| formula | symmetry | system | functional | remark | result |
|---|---|---|---|---|---|
| Y₃Sc₂InN₆ | Cmmm, orthorhombic | - | PBEsol | without LO-TO splitting | top zone-centre optical mode 544 cm-1 |
| AgCu₉ | P4/mmm, tetragonal | - | r2SCAN | - | lattice constant a 2.600 angstrom; unit cell dimension c 17.83 angstrom; volumetric mass density 9.360 g/cm3; avg. NN distance r_NN 2.523 angstrom; min. internuclear distance 2.512 angstrom |
| In₃Ga₅Te₄Se₄ | Pm, monoclinic | iodine dopant on a selenium site (I(Se)) (site 4 of 4), 1 in 8 | r2SCAN+D3(BJ)-ATM | doubtful | substitution energy 1.18 eV |
| Zr₂Fe₂Cu | C2/c, monoclinic | - | OFR2 | - | electronic density of states near the Fermi level (within about 0.4 eV) 1.098 states/eV per atom |
| cherepanovite (RhAs) | - | (1 0 0) facet, 14.1 Å film | WC | - | electronic density of states near the Fermi level (within about 0.2 eV) 0.591 states/eV per atom |
| LaRhGa(1 0 0) slab | P4/nmm, tetragonal | 8.6 Å film | mBEEF | - | theoretical energy band gap 0.00 eV |
| lithiotantite (LiTa₃O₈) | - | - | r2SCAN | - | formation energy per atom -3.04 eV/atom |
| MoIr₅Al₄(1 0 1) slab | P4/mmm, tetragonal | 11.4 Å film | HSE06 | - | E_vac − E_F 3.77 eV |
| RbTlS₅ | Cm, monoclinic | neutral vacancy on the sulfur sublattice (V(S)) (site 1 of 3), 28-atom cell | HSE06 | - | theoretical maximum bandgap in the neighbourhood of the Fermi energy 2.586 eV; theoretical E_LUMO − E_HOMO 2.586 eV |
| AgCu₂SbTe₄ | I4̄2m, tetragonal | neutral vacancy on the antimony sublattice (V(Sb)), 40-atom cell | r2SCAN | - | mean radial shift ⟨Δr⟩ of the defect's first neighbours (negative if inward) -0.321 angstrom; maximum atomic displacement in the host lattice 0.356 angstrom |
| Fe₆AlSi | P4/mmm, tetragonal | germanium dopant on a silicon site (Ge(Si)), 1 in 4 | PBEsol | - | substitution energy 0.66 eV |
| Zr₅Cu₂Al | C2/m, monoclinic | gallium dopant on an aluminum site (Ga(Al)), 1 in 4 | PBEsol | doubtful: it relaxed to a cell whose proportions differ from the given one's by over 8% | substitution energy -0.20 eV |